Computed values

[vdW-DF2] alpha-chromium metal: average DOS within approximately ±0.2 eV of the Fermi level = 0.700 states/eV per atom, mean magnitude of the group velocity on the Fermi surface = 5.564 10⁵ m/s